free-standing porous graphene (ten atoms of two edge-sharing hexagons removed, all 8 rim atoms singly H-terminated) with one N2 molecule on it; RPBE-D3(0) on r2SCAN+rVV10 geometries (remark: r2SCAN+rVV10 missed its lab check on the few such cases measured; partly strain, at r2SCAN+rVV10's lattice constant; only a gas that has settled in a well meets a barrier); ΔE (free gas → permeation TS): -0.012 eV